DFT results

When BaLaNi2P2 (P-3m1) is calculated with r2SCAN, the first-neighbor distance r(Ni–P) is 2.31 Å, the first-neighbor distance r(La–P) is 3.09 Å and the first-neighbor distance r(Ba–Ni) is 3.33 Å. When CaIn5Ru (P4/mmm) is calculated with r2SCAN, the first-neighbor distance r(Ru–In) is 2.76 Å, the closest In–In contact distance is 2.95 Å and the first-neighbor distance r(Ca–In) is 3.26 Å. When CoLa8Sn2 (C2/m) is calculated with r2SCAN, the first-neighbor distance r(La–Co) is 2.49 Å, the closest La–La contact distance is 2.95 Å and the first-neighbor distance r(La–Sn) is 3.39 Å. We ran r2SCAN on Ag2BaIn9 (P6/mmm) and found that its first-neighbor distance r(Ag–In) is 2.68 Å and its first-neighbor distance r(Ba–In) is 3.90 Å. We ran r2SCAN+U+rVV10 on NaFe3Cl12 (R3c) and found that its first-neighbor distance r(Fe–Cl) is 2.16 Å and its first-neighbor distance r(Na–Cl) is 2.75 Å. When YAgAl3 (I-4m2) is calculated with r2SCAN, the closest Al–Al contact distance is 2.49 Å, the first-neighbor distance r(Ag–Al) is 2.61 Å and the first-neighbor distance r(Y–Al) is 3.20 Å. When C26H24N6O4 (P-1) is calculated with r2SCAN+rVV10, the first-neighbor distance r(H–N) is 1.04 Å, the first-neighbor distance r(C–H) is 1.08 Å, the first-neighbor distance r(C–O) is 1.25 Å, the closest N–N contact distance is 1.26 Å and the closest C–C contact distance is 1.38 Å. When TlHg3F7 (C2/m) is calculated with r2SCAN, the first-neighbor distance r(Hg–F) is 2.23 Å and the first-neighbor distance r(Tl–F) is 2.62 Å.